Computed values

Crystal & Case & Theory & Remark & Electron barrier [eV] & Hole barrier [eV] \\
\hline
type-B NiSi2 contact on Si(111), NiSi2(111)∥Si(111), with Te dopant atoms on interfacial Si sites & 1.95 x 10^14 cm^-2 & HSE06 hybrid DFT & an idealized interface; the same calculation in r2SCAN failed its lab check & 0.29 & 0.86 \\
Zr3Si2 in contact with CdZnTe2(001) & - & r2SCAN with HSE06 band edges & this method failed its lab check & 0.31 & 1.17 \\